First-principles data

- Ir5Ni (space group P4/mmm), +2% biaxial strain in the (110) plane, other dimensions held: DFT-PBEsol average DOS within approximately ±0.2 eV of the Fermi level 1.155 states/eV per atom, strain-induced change in total energy 25.30 meV atom⁻¹, average in-plane normal stress (+ tensile, − compressive) 14.24 GPa